compound  space group  functional  mean longitudinal polar phonon [meV]
Cs2O2  Immm, No. 71  r²SCAN+rVV10 and r²SCAN  33